Calculated properties

* clean Pt(111), ordered monolayer of the carboxylic acid C5H10O2 (R-COOH → RCOO* + ½ H2, R = butyl), packing density 5 molecules/nm², 1 per supercell: rev-vdW-DF2 (remark: this kind of calculation missed its lab check; such changes were mostly too negative) change in work function on coating -2.24 eV
* wurtzite aluminum nitride, pair made of a S-for-N substitution and a Li-for-Al substitution, charge 0, spin 1/2, about Cs symmetry, nucleus: N with 3 Al at 1.89 to 1.90 Å and 1 Li at 2.21 Å, with the most spin: hybrid DFT (HSE06) principal ¹⁴N hyperfine value (smallest in size) -13.6 MHz, principal ¹⁴N hyperfine value (middle in size) -13.6 MHz, principal ¹⁴N hyperfine value (largest in size) 91.9 MHz, core-polarization part of the isotropic ¹⁴N hyperfine coupling -34.8 MHz
* a-InGaZnO₄, Zn atom (bonded to 5 O; 3.68 Å from the defect) at an O vacancy with one H 2.4 Å away (charge -1; as H on metal; the missing O was bonded to 3 In and 1 Ga; the metals nearest to the vacant site are Ga at 1.4 Å, In at 1.9 Å, In at 2.1 Å, In at 2.5 Å and Ga at 3.4 Å): HSE06 on r2SCAN geometries (remark: such values missed their lab check; a learned potential made the glass; it may ionize in a larger cell; metals trap two of the electrons, and in HSE06 such forms are almost never as stable as charge +1) quadrupole coupling C_Q of ⁶⁷Zn 28.4 MHz
* dangling bond on an N atom bonded to two Si, near Si₃N₄/polar-Al₀.₂₅Ga₀.₇₅N interfaces, 4.8 Å into the amorphous Si3N4 from interface 2, the N face, (000-1), of Al0.25Ga0.75N against Si3N4, total charge +1, reaction: N-H + H on an anion → bare N + H2: hybrid DFT (HSE06) (remark: one path at one site in one model; the path dips below its start; not checked against measurements) energy of the initial state relative to the neutral dangling bond alone, H2 in the gas and a hole at the valence edge of Al0.25Ga0.75N -5.00 eV